| formula | system | functional | remark | result |
|---|---|---|---|---|
| amorphous Al2O3 with 7.2 OH per nm² | N atom (in C16H41N4Ta; bonded to 2 C and Ta) of reacted Ta(NtBu)(NEt2)3 (turned into C16H41N4Ta (with H2 from the slab, on O)), coverage 0.45 per nm² | r2SCAN+rVV10 | one small patch, and a learned potential made the glass; the surface is metastable, as it has a lower form; other products may be lower | min. N-C bond distance 1.47 Å; maximum N–C bond length 1.48 Å; internuclear distance of the nitrogen-tantalum bond 1.96 Å; vertical distance above the highest heavy atom of the adsorbate-free surface 2.3 Å |
| bare 4H-SiC(11-20) | N atom (bonded to 2 C and Hf, and to Si of the surface; one of 3 alike) of intact adsorbed Hf(NMe2)4, coverage 0.93 per nm² | r2SCAN+rVV10 | partly dissociated, with a bond stretched by over 18% | min. N-C bond distance 1.49 Å; maximum N–C bond length 1.50 Å; internuclear distance of the nitrogen-hafnium bond 2.32 Å; d(N–Si_surf) 1.91 Å; vertical distance above the highest heavy atom of the adsorbate-free surface 1.7 Å |
| bare (110) face of GaAs | N atom (in C6H18N3Ti; bonded to 2 C and Ti, and to Ga of the surface) of the adsorbed product of the step Ti(NMe2)4 → Ti(NMe2)3* + NMe2*, coverage 0.74 per nm² | r2SCAN+rVV10 | the product may have lower forms | min. N-C bond distance 1.48 Å; maximum N–C bond length 1.49 Å; internuclear distance of the nitrogen-titanium bond 2.12 Å; d(N–Ga_surf) 2.16 Å; vertical distance above the highest heavy atom of the adsorbate-free surface 1.6 Å |
| hydroxylated m-ZrO2(-111) termination (per nm²: 2.3 terminal OH, 2.3 μ-OH, 2.3 H2O) | N atom (in C9H24HfN3; bonded to 2 C and Hf, and to Zr of the surface) of the adsorbed product of the step O-H* + Hf(NEtMe)4 → O-Hf(NEtMe)3* + HNEtMe, coverage 0.75 per nm² | r2SCAN+rVV10 | the product may have lower forms | min. N-C bond distance 1.47 Å; maximum N–C bond length 1.49 Å; internuclear distance of the nitrogen-hafnium bond 2.27 Å; d(N–Zr_surf) 2.45 Å; vertical distance above the highest heavy atom of the adsorbate-free surface 0.5 Å |